| Formula | Space group | Case | Functional | Lowest Ca–Sn antisite pair formation energy [eV] |
|---|---|---|---|---|
| orthorhombic BaCaSn | Pnma | elements: Ca and Sn | DFT (r2SCAN) | 4.21 |